{"formula": "KNaS", "sg": "Pnma", "case": "Mg on Na's site", "xc": "r2SCAN with HSE06 band edges", "(+1/0) level relative to the valence band maximum [eV]": 3.54, "(+1/0) level's depth below the conduction band minimum [eV]": 0.07}
{"formula": "Ge1 O6 Se2", "sg": "#14", "case": "substitutional S on the O site, 4e Wyckoff site, (x, y, z) = (0.29, 0.71, 0.59)", "xc": "r2SCAN with HSE06 band edges", "remark": "further charges may be stable", "(+4/0) level relative to the valence band maximum [eV]": 1.34, "(+4/0) level's depth below the conduction band minimum [eV]": 4.49}